Q: What does DFT-HSE06 give for orthorhombic Sc3Se2S (space group Immm, #71)?
A: The computed bandgap energy is 0.00 eV.

Q: What does DFT-r2SCAN give for monoclinic NbTaO5 (space group Cm, #8) (remark: doubtful: it relaxed to a cell whose proportions differ from the given one's by over 8%)?
A: The E_f is -2.89 eV per atom.

Task: estimate the DFT-r2SCAN result for the neutral v_Ge defect (next to 5 Ge, 2 Mo and 3 Ti) in orthorhombic Mo2TiGe6 (space group C222, #21) (36-atom cell).
Answer: average DOS within approximately ±0.4 eV of the Fermi level 0.389 states/eV per atom

Task: estimate the DFT-PBEsol result for BaPd2Au (space group R-3m).
Answer: average DOS within approximately ±0.2 eV of the Fermi level 0.384 states/eV per atom and average Fermi velocity 7.431 10⁵ m/s

Q: What does DFT-HSE06 give for rhombohedral MoWTa2O11 (space group R3m, #160)?
A: The electron band mass is 0.71 mₑ.

Q: What does rSCAN give for the Sb_Si defect in hexagonal SiO2 (space group P6_322, #182) (1 in 12)?
A: The total magnetic moment per cell is 1 μ_B and the largest local spin magnetic moment μ_spin is 0.254 μ_B.

Q: What does DFT-r2SCAN give for the (100) surface of BaGeO3 (space group P212121) (9.1 Å film)?
A: The computed bandgap energy is 4.25 eV.

Task: estimate the vdW-DF-C09 result for a neutral B interstitial in Ta2CN (space group P-6m2) (32-atom cell, from the pure elements) (remark: doubtful: it includes the strain energy of another functional's geometry).
Answer: formation energy -1.80 eV